- amorphous HfO2 with 6.7×10¹⁴ OH/cm², Hf(NO3)4 adsorbed on a full inhibitor layer of (dimethylamino)trimethylsilane (bound by SiMe3(NMe2) + H* → SiC3H9* + C2H7N; 2.5 per nm²), 1.19 nm² cell: transition-state theory on optB88-vdW//r2SCAN+rVV10 (remark: not checked against measurements; it binds more strongly between the inhibitors; one patch of a glass that a learned potential made; rates may be too high at low temperature; with estimated vibrations) Arrhenius activation energy E_a,des for desorption of the intact molecule, T = 250 °C 0.74 eV, common logarithm of k_des in s⁻¹ for the molecularly adsorbed species leaving intact at 150 °C 8.8, common logarithm of k_des in s⁻¹ for the molecularly adsorbed species leaving intact at 250 °C 10.5, common logarithm of k_des in s⁻¹ for the molecularly adsorbed species leaving intact at 350 °C 11.6
- clean (110) facet of W, trichloro(cyclopentadienyl)hafnium adsorbed on a full inhibitor layer of aniline (bound by aniline → C6H6N* + ½ H2; 2.7 per nm²), 1.48 nm² cell: transition-state theory on rev-vdW-DF2//r2SCAN+rVV10 (remark: not checked against measurements; with estimated vibrations) Arrhenius activation energy E_a,des for desorption of the intact molecule, T = 250 °C 0.55 eV, common logarithm of k_des in s⁻¹ for the molecularly adsorbed species leaving intact at 150 °C 11.2, common logarithm of k_des in s⁻¹ for the molecularly adsorbed species leaving intact at 250 °C 12.5
- amorphous SiO2 with 4.1 OH per nm², MoCl5 adsorbed on a full inhibitor layer of benzoic acid (bound by PhCOOH + OH* → C7H5O2* + H2O; 3.4 per nm²), 1.45 nm² cell: transition-state theory on rev-vdW-DF2//r2SCAN+rVV10 (remark: not checked against measurements; one patch of a glass that a learned potential made; the slab has a lower form; with estimated vibrations) Arrhenius activation energy E_a,des for desorption of the intact molecule, T = 400 °C 0.50 eV, common logarithm of k_des in s⁻¹ for the molecularly adsorbed species leaving intact at 250 °C 11.7, common logarithm of k_des in s⁻¹ for the molecularly adsorbed species leaving intact at 400 °C 12.8
- clean (0001) facet of Ru, bis(ethylcyclopentadienyl)ruthenium adsorbed on a full inhibitor layer of (dimethylamino)dimethyl(octyl)silane (bound by SiMe2(nOct)(NMe2) → SiC12H28N* + ½ H2; 1.9 per nm²), 1.57 nm² cell: transition-state theory on rev-vdW-DF2//r2SCAN+rVV10 (remark: not checked against measurements; the inhibitors move aside, over an unknown barrier; with estimated vibrations) Arrhenius activation energy E_a,des for desorption of the intact molecule, T = 250 °C 0.85 eV, common logarithm of k_des in s⁻¹ for the molecularly adsorbed species leaving intact at 150 °C 8.1, common logarithm of k_des in s⁻¹ for the molecularly adsorbed species leaving intact at 250 °C 10.1, common logarithm of k_des in s⁻¹ for the molecularly adsorbed species leaving intact at 350 °C 11.4